{"compound": "Sc3Cu2In intermetallic", "space_group": "P4/mmm", "method": "r²SCAN", "resistivity times mean free path along worst axis [×10⁻¹⁶ Ω m²]": 13.6}
{"compound": "hafnium platinum arsenide (HfPt5As)", "space_group": "P4/mmm", "method": "r²SCAN", "reflectance (450 nm) [%]": 62, "reflectance (550 nm) [%]": 55, "reflectance (633 nm) [%]": 53, "reflectance (650 nm) [%]": 53}
{"compound": "sodium lithium titanium selenide (Na2Li2TiSe4)", "space_group": "I-42m", "method": "r²SCAN+rVV10", "electrons per atom (filled shells, Ti 3d)": 2.7, "band centre from the valence band top (filled shells, Ti 3d) [eV]": -1.55, "electrons per atom (filled shells, Se 4p)": 5.0, "band centre from the valence band top (filled shells, Se 4p) [eV]": -1.29}
{"compound": "ZrPd2Zn3 intermetallic", "space_group": "P4mm", "method": "r²SCAN", "formation energy [eV per atom]": -0.45}